## H-covered Si(001)-2×1, strained by −1.5% in its plane, neutral Te atom on Si's site, 2.29 nm² cell
rev-vdW-DF2//r²SCAN+rVV10 results
remark: r2SCAN+rVV10 missed its lab check
ΔE_seg(9→1), site H lost to the gas phase as ½ H₂, negative = favourable: -1.55 eV